First-principles data

Within r2SCAN meta-GGA, the Cr-Mn-Ni compound CrMn3Ni2 in Amm2 (at 4 GPa) is found to have a longest distance from Mn to its first shell of neighbours of 2.520 Å and a change in volume of -1.383 %.
the Mn-Mo-Cr-Ru compound Mn2Mo2Cr3Ru in Pmmm (at 6 GPa) was studied in DFT (PBEsol) (remark: doubtful), where its longest distance from Mn to its first shell of neighbours equals 2.945 Å and its change in volume equals -2.765 %.